Calculated properties

LDA run on BC8 Si, neutral Va_Si, 32-atom supercell, referenced to the pure elements (remark: doubtful: it includes the strain energy of another functional's geometry) finished: defect formation energy = 2.10 eV [measured: Si (Fd-3m): vacancy formation energy = 3.95 eV (single crystal, from unified metal diffusion and crystal growth defect data)]
PET-OMat-S+D3(BJ) (machine-learned potential) run on rhombohedral ordered Mg0.5Hg0.5Te (space group R3m), neutral Va_Te (next to 1 Hg and 3 Mg), 28-atom supercell, referenced to the pure elements finished: defect formation energy = 1.99 eV
PBE run on trigonal Cd5ZnS2Se4 (space group P3m1), neutral Se_S (site 1 of 2), 36-atom supercell, referenced to the pure elements (remark: doubtful: it includes the strain energy of another functional's geometry) finished: defect formation energy = 0.16 eV
LDA run on β-Ge3N4, neutral Va_N (site 2 of 2), Ge-rich limit, 28-atom supercell (remark: doubtful: it includes the strain energy of another functional's geometry) finished: defect formation energy = 2.68 eV
MACE-MPA-0 (machine-learned potential) run on tetragonal ordered Hf0.5Ti0.5O2 (space group I-4m2), neutral Va_O (next to 1 Hf and 2 Ti), 30-atom supercell, referenced to the pure elements finished: defect formation energy = 5.08 eV
PBEsol run on monoclinic ordered Hf0.5Zr0.5N (space group Pm), neutral Va_Hf (site 1 of 3), 24-atom supercell, referenced to the pure elements finished: defect formation energy = 3.12 eV
r2SCAN+D3(BJ) run on CdSn5O6 (space group Pmm2), neutral O vacancy (site 4 of 4), 24-atom cell, from the pure elements finished: defect formation energy = 3.58 eV
PBE+D3(BJ) run on 2H-MoS2 (space group P63/mmc), neutral Mo vacancy, 24-atom cell, S-rich finished: defect formation energy = 3.91 eV